GaCl3 adsorbed on bare Si(100), with buckled dimers (p(2×2)) (coverage 0.85 per nm², intact) was studied in r2SCAN+rVV10 (remark: partly dissociated, with a bond stretched by over 18%; at best metastable, as a reacted form is lower in r2SCAN+rVV10), where its vacuum level shift upon adsorption equals 0.23 eV. Within detailed balance with unit sticking on r2SCAN+rVV10//rev-vdW-DF2, Ni(Me-amd)2 adsorbed on Ni/Si-terminated NiSi(111) (Me-amd: N,N'-dimethylacetamidinate) (remark: the same calculation in rev-vdW-DF2 missed its lab check on binding energies) is found to have a log10(kd/s⁻¹) for desorption at 200 °C of -33.3, a log10(kd/s⁻¹) for desorption at 300 °C of -23.6 and a log10(kd/s⁻¹) for desorption at 400 °C of -16.9. Within scalar-relativistic r2SCAN, an isolated neutral He–Zn atom pair (lowest electronic state found, spin-unrestricted) is found to have a Nα − Nβ at R = 2 Å of 0.00, a Nα − Nβ at R = 2.2 Å of 0.00, a Nα − Nβ at R = 2.4 Å of 0.00, a Nα − Nβ at R = 2.6 Å of 0.00, a Nα − Nβ at R = 2.8 Å of 0.00 and a Nα − Nβ at R = 3 Å of 0.00. an antipolar Pbca Hf₀.₅Zr₀.₅O₂ (001) slab in vacuum (6 cation layers) (indexed on a 10.0 × 5.2 × 5.1 Å cell, Hf and Zr in alternate planes, at -3% biaxial strain, bare) was studied in LDA on r2SCAN+rVV10 geometries (remark: not checked against measurements), where its surface energy per unit area (mean of both faces, relative to the equally strained crystal) equals 2.04 J/m^2, its formation energy from unstrained monoclinic (P21/c) bulk equals 594.9 meV per cation, its energy of the corresponding bulk at the same strain with respect to unstrained monoclinic (P21/c) bulk equals 72.1 meV per cation and its unsigned vacuum potential jump ΔV_vac between opposite faces equals 0.00 eV. Within HSE06 on r2SCAN geometries, an O atom (neighbours In at 2.08 Å (which has 6 O), In at 2.14 Å (5 O), In at 2.15 Å (5 O), In at 2.63 Å (5 O); 2.65 Å from the defect) at an O vacancy (charge 0; the missing O was bonded to 3 In; nearest metals In at 1.8 Å, In at 1.8 Å, In at 2.1 Å, Ga at 3.6 Å and Zn at 3.7 Å) in amorphous 3:1:2 indium-gallium-zinc oxide (remark: such values missed their lab check; a learned potential made the glass) is found to have a ¹⁷O NMR quadrupolar coupling parameter C_Q of 3.72 MHz and a quadrupolar asymmetry of 0.36. Within r2SCAN+rVV10 with PBEsol's Born charges and ε∞, a (001) superlattice of rutile TiO2 and GeO2 (2 and 1 cation planes in turn, stress-free, space group P21/c, the ideal rutile cell's axes a ≤ b, single domain at 0 K and fixed strain) (remark: this method missed its lab check; undoped rutile TiO2 comes out much too soft) is found to have an isotropic average of the static dielectric tensor of 61.7, an out-of-plane static dielectric constant of 54.0, a zero-frequency relative permittivity along a of 65.3, a static dielectric constant along b of 65.9 and a static εr along c of 54.0. Within r2SCAN with a full core hole, an O atom (neighbours Ga at 1.77 Å (which has 4 O), Zn at 1.91 Å (4 O), Zn at 1.94 Å (5 O)) in amorphous InGaZnO4 of low density (5.53 g/cm³) (defect-free, quenched sample 2, 1 eV broadening, energy scale calibrated to ZnO's measured peak) (remark: not checked against measurements; a learned potential made the glass) is found to have a σ_peak (O K-edge absorption, 1st of 2 peaks) of 1.23 Mb and a σ_abs at O K-edge peak 2 of 2 of 1.00 Mb. Within PBEsol on HSE06 geometries, P on Si's site next to interstitial H in zinc-blende SiGe (F-43m) (an ordered alloy, charge +1, spin 1/2, about C3v symmetry, nucleus: Ge with 1 H at 1.85 Å and 3 Si at 2.36 Å, with the most spin) (remark: this charge is never the stable one) is found to have a net unpaired spin inside the atomic Voronoi polyhedron of 0.219 electrons. Within r2SCAN+rVV10, the antipolar Pbca polymorph of HfO₂ with zirconium on 50% of the metal sites (each cation plane normal to the polar phase's b axis filled before the adjacent one is started) (stress-free, Hf16Zr16O64 cell) (remark: not checked against measurements) is found to have an energy relative to the polar orthorhombic Pca2_1 phase of -16.6 meV per formula unit. the gas-phase reaction Ni(mmp)2 → Ni(mmp) + mmp (mmp: 1-methoxy-2-methyl-2-propoxo) was studied in a collision-limit estimate on r2SCAN-D4//PBE0-D3(BJ) (remark: not checked against measurements), where its log10 of the upper-bound first-order rate constant (s⁻¹) in the high-pressure limit at 200 °C equals -25.0, its log10 of the upper-bound first-order rate constant (s⁻¹) in the high-pressure limit at 300 °C equals -16.9 and its log10 of the upper-bound first-order rate constant (s⁻¹) in the high-pressure limit at 400 °C equals -11.3. The reaction Al(PMe3)* + 3 F* → Al vacancy + AlF3(PMe3)(g) at a top Al atom (originally bonded to 3 F and 3 O) on F-terminated α-Al₂O₃(0001) (10.2 F/nm²) (in a rebuilt form of the surface, 1.37 nm² cell) was studied in RPBE//r2SCAN+rVV10 (remark: not checked against measurements; a state may be metastable; the starting site has a lower form; the surface has many rebuilt forms, and lower ones may exist), where its energy to desorb the etch product equals 2.51 eV. an isolated neutral Au–Pb atom pair (lowest electronic state found, classical scattering by the repulsive part of the potential, by centre-of-mass energy) was studied in scalar-relativistic LDA (remark: not checked against measurements), where its diffusion cross section at 100 eV equals 6.14 Å², its diffusion cross section at 300 eV equals 4.13 Å², its diffusion cross section at 1000 eV equals 2.44 Å² and its diffusion cross section at 3000 eV equals 1.41 Å².